Simulation summary

- ordered Ta2.5Nb0.5S4 in No. 6: rMS-RPBEl (remark: doubtful: it includes the strain energy of another functional's geometry) energy of mixing from Nb3S4 and Ta3S4 in the P63/m structure -2.717 meV/atom